Calculated properties

[r2SCAN+rVV10] tetragonal KRh4In5 in #129: magnetic moment = 0.00 μB per atom
[optB86b-vdW] monoclinic Sr3BeIn8I32 in #8: magnetic moment = 0.00 μB per atom